NaMnVO4 in No. 62 / derived from displacements and Berry phases for the dielectric response (r2SCAN+U) / frequency of the softest polar mode: 61 cm^-1
BaSrMgAs2 in No. 36 / Boltzmann equation in r2SCAN+rVV10 / fraction of the phonon thermal conductivity carried by interband tunneling at room temperature (r2SCAN BTE): 3.66 % / κL,max/κL,min at room temperature (r2SCAN, BTE): 1.82 / minimum over directions of the lattice thermal conductivity κl at room temperature from r2SCAN Boltzmann transport: 1.80 W/(m K) / average relative linewidth ⟨Γ/ω⟩ at room temperature from the r2SCAN phonon Boltzmann equation: 1.45 % / average lattice thermal conductivity at room temperature (r2SCAN+rVV10): 2.53 W/(m K)
GeNb2O6 in No. 15 / G0W0 from r2SCAN / computed Eg (G0W0, target gap for shifting the spectrum): 3.25 eV / computed Eg (G0W0): 3.25 eV
Ca3Pd7Si4 in No. 12 / r²SCAN / mass density: 6.77 g/cc / energy relative to competing phases: 42 meV/atom / cohesive energy Ec: 4.62 eV/atom / total DOS at the Fermi energy: 0.43 per eV per atom
BiGeTe3 in No. 148, temperature: 300 / r2SCAN+rVV10 / lattice thermal conductivity along the most conductive direction at room temperature (BTE, r2SCAN): 2.67 W/(m K) / Tr(κL)/3 of the isotopically pure material at room temperature (BTE, r2SCAN functional): 2.07 W/(m K) / four-phonon contribution to the total scattering rate of heat-carrying phonons at room temperature (BTE, r2SCAN): 8.7 % / cutoff MFP giving half of the total lattice thermal conductivity at room temperature by the BTE with the r2SCAN meta-GGA: 49.9 nm / lattice thermal conductivity κa at room temperature from r2SCAN BTE calculations: 2.67 W/(m K) / κL along b at room temperature (r2SCAN, phonon BTE): 2.67 W/(m K)
Na2Mg3F8 in No. 63 / r2SCAN+rVV10 / shear modulus of elasticity: 43 GPa / Young's modulus of elasticity: 108 GPa
Ag2CdGeTe4 in No. 7 / HSE / computed min. direct gap: 0.97 eV / mass density: 5.82 g/cc / energy relative to competing phases: -11 meV/atom
TiTa6Nb2 in No. 164 / the bands' velocities (r2SCAN, with PBEsol's spin-orbit correction) / unscreened plasma frequency (r2SCAN, spin-orbit corrected where applicable): 4.47 eV
Cu7S4 in No. 62 / r²SCAN / mass density: 5.70 g/cc / energy relative to competing phases: 6 meV/atom / cohesive energy Ec: 3.79 eV/atom / total DOS at the Fermi energy: 0.39 per eV per atom [experiment: density 5.68 g/cm³ (anilite, calculated from X-ray cell)]
ZnTi4N3 in No. 63 / r²SCAN / shear modulus of elasticity: 140 GPa / Young's modulus of elasticity: 343 GPa
MAB phase manganese aluminum boride, double counting: fixed, kelvin: 600, wavelength: 532 / r2SCAN+DMFT at 600 K with a fixed double counting, paramagnetic, from the conductivity under 0.5 eV / plasma energy from the DMFT conductivity integrated up to 0.5 eV: 2.66 eV
GePSe in No. 52 / HSE06+D3 / magnetization M: 0.0 μ_B/atom